PET-OMat-S (machine-learned potential) gives GdTaO4 (P2/c) (+1.5% shear strain between [010] and [100]) an E_strain of 0.575 meV per atom and a tangential stress of 0.946 GPa.